Computed values

c-silicon, fluorine-oxygen pair (F<sub>i</sub>–O<sub>i</sub>), charge +1, C1 but nearly Cs symmetry, local vibrational mode: the 2nd highest of 3 / r²SCAN / squared amplitude of the normalized mass-weighted eigenvector on a Si atom 1.61 Å from the defect O 0.35 / squared amplitude of the normalized mass-weighted eigenvector on a Si atom 1.66 Å from the defect O 0.33 / kinetic energy distribution (KED) fraction for the O atom in the defect 0.28 / kinetic energy distribution (KED) fraction for the F atom in the defect 0.03 / displacement angle θ relative to ⟨111⟩ (defect O) 5 deg
β-Si3N4(0001) with 6.0 NH2 and 6.0 NH per nm², reaction N-H* + SiH3(NMe2) → N-SiH3* + HNMe2 (first ligand exchange), 1.50 nm² cell / r²SCAN+rVV10 (remark: this method missed its lab check on barriers) / barrier height ΔE‡ referenced to the adsorbed reactant state 1.13 eV / barrier height measured from the separated reactants 0.74 eV / back-reaction barrier from the surface-bound products 1.35 eV / largest energy rise from any state to any later state along the reaction coordinate, including product desorption 1.13 eV
clean Ru(0001) surface, reaction Ru(tmm)(CO)3 → C7H5O3Ru* + H* (by C-H scission; Ru(tmm)(CO)3 = tricarbonyl(trimethylenemethane)ruthenium) at a full inhibitor layer of 1,2,4-triazole (bound by triazole → C2H3N3*; 3.8 per nm²), A = 1.57 nm² per cell / r²SCAN+rVV10 / q<sub>B</sub>(reacting Ru, TS) from Bader charge analysis 0.17 e / q<sub>B</sub>(reacting C, TS) from Bader charge analysis -0.38 e / q<sub>B</sub>(reacting H, TS) from Bader charge analysis -0.06 e
amorphous Ga2O3, Ga atom (bonded to 4 O at 1.81 to 1.86 Å) (the lower in coupling of 2 such), defect-free, quenched sample 4 / r²SCAN with semicore states (remark: such values missed their lab check; a learned potential made the glass) / C_Q(⁷¹Ga) 8.1 MHz
gas-phase dissociation Nb(NtBu)F3⁺ → NbF3 + NtBu⁺ (rearranged) / ωB97M-V//ωB97X-D3(BJ) (remark: not checked against measurements; a ground state's spin is unsure) / dissociation energy at 0 K 2.12 eV
wurtzite Al<sub>0.67</sub>Sc<sub>0.33</sub>N co-doped with Be on 2.08% of cation sites and O on 2.08% of anion sites, zero stress, single Al<sub>31</sub>Sc<sub>16</sub>BeN<sub>47</sub>O SQS, homogeneous polarization switching via the nonpolar h-BN-like phase / r²SCAN+rVV10 / transition-state cell volume normalised by the number of cation sites 21.91 Å³ / (c/a)_TS 1.287 / theoretical energy band gap (at the transition state) 2.0 eV
amorphous indium gallium zinc oxide (In:Ga:Zn = 2:1:2 in atomic ratio) with interstitial hydrogen, average over samples / r²SCAN (remark: a learned potential made the glass; not checked against measurements; the RPA puts such levels lower in energy; some of its traps are shallow in r2SCAN, and may ionise in a larger cell) / thermodynamic (+1/-1) level measured downwards from the conduction band minimum, with the site optimized separately for each charge state -0.94 eV
reaction Rh(C2H4)2Cp(g) + 5/4 (CH3)3CNH2(g) → Rh(s) + 51/8 C2H4(g) + 5/4 HCN(g) / optB88-vdW//rev-vdW-DF2 (remark: this method missed its lab check, putting depositions too far uphill) / reaction energy (electronic) 5.02 eV / Gibbs reaction energy at 200 °C, all gases at 1 bar each 0.34 eV / Gibbs reaction energy at 300 °C, all gases at 1 bar each -0.53 eV / Gibbs reaction energy at 400 °C, all gases at 1 bar each -1.39 eV